trigonal Na3S2O in P3 by GGA-PBE -> CBM effective mass 0.32 m₀
Zr2GeSi3N8 in Pm by GGA-PBE -> cell volume per atom 13 Å^3/atom